Computed values

r2SCAN run on tetragonal barium lead zirconium oxide Ba2PbZrO6 (space group P4/mmm, #123) finished: ΔHf = -2.80 eV per atom
HSE06@PBE run on tetragonal sodium aluminum telluride NaAlTe2 (space group I4/mcm, #140), under biaxial strain of -0.5% in the (001) plane finished: calculated bandgap = 1.88 eV
PBEsol run on WMoC (space group I-4m2), +1.6% uniaxial strain along [110] finished: length of lattice vector a = 4.295 Å, c = 7.962 Å, mass density = 13.20 g/cm³, average nearest-neighbor distance = 2.066 Å, distance from tungsten to the closest atom in its first coordination shell = 2.050 Å, maximum distance from W to its first-shell neighbors = 2.149 Å
LDA run on monoclinic intermetallic TiMo7 (space group C2/m, #12) finished: electronic DOS in a window of about ±0.2 eV centered on the Fermi energy = 0.499 states/eV per atom